First-principles data

* ScHCl (R-3m): r2SCAN+D3(BJ) unit-cell edge length a 3.468 Å, c lattice constant 26.31 Å, density 2.961 g cm⁻³, average nearest-neighbor distance ⟨dNN⟩ 2.187 Å, average interlayer distance d 8.769 Å
* Sc2ZrAlC (P4/mmm): r2SCAN meta-GGA unit-cell edge length a 4.480 Å, c lattice constant 4.550 Å, density 4.003 g cm⁻³, average nearest-neighbor distance ⟨dNN⟩ 2.432 Å, mean interatomic distance between carbon and its 6 nearest neighbouring atoms 2.252 Å